rutile cell of 8 TiO<sub>2</sub> formula units with 2 Ti replaced with La and 1 O atom removed, most stable configuration considered, (110) epilayer with 0% biaxial strain, P1 symmetry, undistorted rutile axes ordered so that a ≤ b by DFT-PBEsol (remark: not checked against measurements; the rutile cell is partly reconstructed; for one orientation of the dopants; undoped rutile TiO2 comes out much too soft; includes local shifts around the defects) => polar displacement parallel to a averaged over titanium sites 0.040 Å, average polar displacement of Ti along b 0.031 Å, mean polar displacement Δ_Ti along c 0.027 Å, ionic contribution to the polarization based on formal charges 6.2 μC/cm²
AuInY [P-62m, hexagonal], r²SCAN geometry by HSE06 + Boltzmann transport with a constant mean free path (remark: the same calculation in r2SCAN missed its lab check; so anisotropic that a polycrystal's value can lie far from the mean) => ordinary low-field Hall coefficient R<sub>H</sub> for B ∥ a at 295 K (negative for electrons) 3.26 ×10⁻¹⁰ m³/C, ordinary part of the weak-field Hall coefficient at 295 K for H//c (R<sub>H</sub> < 0 if electron-like) 46.8 ×10⁻¹⁰ m³/C, ordinary Hall coefficient R<sub>0</sub> in the weak-field limit at 295 K, averaged over directions (negative for electron-like carriers) 17.8 ×10⁻¹⁰ m³/C
CO<sub>2</sub> adsorbed on a bare Si<sub>0.5</sub>Ge<sub>0.5</sub>(100) slab, p(2×2), dimers buckled, intact molecule, surface coverage 0.82 nm^-2 by r2SCAN+rVV10 (remark: one random arrangement of the alloy) => substrate deformation energy E<sub>def</sub>,sub 0.52 eV, deformation energy of the adsorbate 3.33 eV, ΔE<sub>int</sub> of the deformed adsorbate and slab -4.61 eV, nonlocal dispersion contribution to the adsorption energy -0.14 eV, change in vibrational zero-point energy (ZPE) due to adsorption 0.01 eV, highest adsorbate harmonic frequency 1829 1/cm
gaseous Nb(vinyl)Cl4, name: tetrachloro(vinyl)niobium by ωB97M-V//ωB97X-D3(BJ) => C 2p character of the orbital vacated on vertical ionization 74 %, Cl 3p character of the orbital vacated on vertical ionization 18 %, portion of the vertically ionised orbital falling outside the shells occupied in the free atoms 4 %, RMS radius of the vertically ionized orbital 1.8 Å
clean W(110) surface, reaction [CH3O3S]* + Hf(NMe2)4 → NMe2* + [CH3O3S]Hf(NMe2)3* (Hf(NMe2)4 = tetrakis(dimethylamido)hafnium) at a full inhibitor layer of methanesulfonic acid (bound by MeSO3H → CH3SO3* + ½ H2; 6.1 per nm²), less one molecule per cell,, 1.48 nm² surface unit cell by r2SCAN+rVV10 (remark: an unconfirmed saddle) => Bader charge of the reacting W atom at the transition state 0.26 e, Bader charge of the reacting O atom at the transition state -1.41 e, Bader charge of the reacting Hf atom at the transition state 2.54 e, Bader charge of the reacting N atom at the transition state -1.15 e
Al–Cl bond scission of AlCl* to Al* + Cl* over Mo(321) by harmonic transition-state theory on optB88-vdW//rev-vdW-DF2 (remark: the same calculation in rev-vdW-DF2 missed its lab check on barriers) => log10 of the rate constant of the forward reaction in s⁻¹ at 200 °C 11.7, log10 of the rate constant of the forward reaction in s⁻¹ at 300 °C 11.8, log10 of the rate constant of the forward reaction in s⁻¹ at 400 °C 11.9, log10 of the site-normalized backward rate constant in s⁻¹ at unit coverages, 300 °C 7.6, log₁₀ of the surface reaction probability per collision from the gas phase at 300 °C 0.0
wurtzite Al0.75Sc0.25N with Mg on 4.17% of the cation sites and O on 4.17% of the anion sites, stress-free, one quasi-random Al34Sc12Mg2N46O2 cell, single domain by hybrid DFT (HSE06) (remark: not checked against measurements) => piezoelectric tensor component e<sub>33</sub> 2.36 C/m², piezoelectric tensor component e<sub>31</sub> -0.75 C/m², piezoelectric tensor component e<sub>15</sub> -0.28 C/m², e<sub>31</sub>,f -2.05 C/m²
GeO<sub>2</sub> (germanium dioxide) [P4<sub>2</sub>/mnm, tetragonal], shear displacement by [10-1] across the (101) plane, interplanar spacing 0.74 Å at the slip plane by DFT (r2SCAN) (remark: not checked against measurements) => unstable stacking fault energy γ<sub>usf</sub> with in-plane relaxation also allowed 3016 mJ/m², fractional slip displacement at the energy maximum, with lateral as well as normal relaxation 0.34